Computed values

1. Ba2SrNb2O8 [R-3m], on the lattice of Ba2SrV2O8: hybrid DFT (HSE06) computed band gap 6.17 eV
2. tetragonal BeOsGe [I4mm, #107]: mBJ computed band gap 0.46 eV